Si2 Ta2 Zr1 [P4/mbm, no. 127] by MACE-MPA-0 (machine-learned potential) -> lowest zone-centre optic mode frequency (negative when imaginary) 79.68 cm^-1
Pd8CuSi2 [Immm] by DFT (PBEsol) -> electronic density of states near the Fermi level (within about 0.4 eV) 0.510 states/eV per atom
Al5As2Sb3 [R3m], neutral Al vacancy (site 1 of 5), 40-atom cell, from the pure elements by r2SCAN+D3(BJ)-ATM (remark: doubtful) -> formation energy E_f 2.62 eV
Pb5 Sn1 Te6 [C2/m, no. 12], (010) facet, 20.4 Å film by WC -> valence band maximum below the vacuum level 4.35 eV
ordered MoSe0.5S1.5 [Pm, no. 6], atomically thin sheet, 1 layer by r2SCAN+D3(BJ) (remark: doubtful) -> E_vac − E_CBM 4.44 eV
HfNbO4 [P-421m], neutral Nb vacancy, 24-atom cell by HSE06 hybrid DFT (remark: doubtful: a missing or small moment may come from starting with too little spin, or none) -> electronic density of states near the Fermi level (within about 0.4 eV) 0.275 states/eV per atom
Cr2TiO4 [C2/c], Ga substituting for Ti, 1 in 4 by DFT (PBEsol) (remark: doubtful: it relaxed to a cell whose proportions differ from the given one's by over 8%) -> total spin magnetic moment of the cell 0.001 Bohr magnetons, maximum local spin moment 2.878 Bohr magnetons
CaTi2O4-type MgAl2O4, Ag_Mg center, 1 in 10 by DFT (PBEsol) -> total spin magnetic moment of the cell 1 Bohr magnetons, maximum local spin moment 0.420 Bohr magnetons
Mg1 Pb2 Sn1 Te4 [P2/m, no. 10] by HSE06 hybrid DFT -> calculated largest energy gap near the Fermi level 0.424 eV, calculated gap between the highest occupied and lowest unoccupied levels 0.424 eV
In1 La3 Sn3 [P-1, no. 2], neutral Vac_La center (8-fold site), 28-atom cell, from the pure elements by r2SCAN+SOC (remark: doubtful: it includes the strain energy of another functional's geometry) -> formation energy E_f 2.91 eV
HgZn3SSe3 [Cm], (010) surface, 10.0 Å film by r2SCAN+SOC (remark: doubtful: it includes the strain energy of another functional's geometry) -> surface energy 0.35 J m-2
B1 Pd6 Y2 [P4/mmm, no. 123], neutral Vac_B center, 36-atom cell, from the pure elements by HSE06 hybrid DFT (remark: doubtful: it includes the strain energy of another functional's geometry) -> formation energy E_f -1.05 eV
TaPd [P4/mmm], (101) surface, 11.5 Å film by mBEEF -> electronic density of states near the Fermi level (within about 0.2 eV) 0.971 states/eV per atom
Se2 Ti1 [Fd-3m, no. 227], (001) facet, 7.5 Å film by PET-MAD-S 1.6+D3(BJ) (machine-learned potential) -> surface energy 0.65 J m-2
Hf2 In1 Zn1 [P4/mmm, no. 123], (110) facet, 4.3 Å film by r2SCAN meta-GGA -> electronic density of states near the Fermi level (within about 0.2 eV) 1.532 states/eV per atom
ordered In0.4Al0.6P0.2As0.8 [Cm, no. 8], (010) facet, 4.1 Å film by HSE06 hybrid DFT -> surface energy 0.57 J m-2